First-principles data

| crystal | space group | theory | volume [Å³/atom] |
|---|---|---|---|
| MgHf<sub>4</sub>N<sub>5</sub> (magnesium hafnium nitride) | I4/m, #87 | GGA-PBEsol | 11.2 |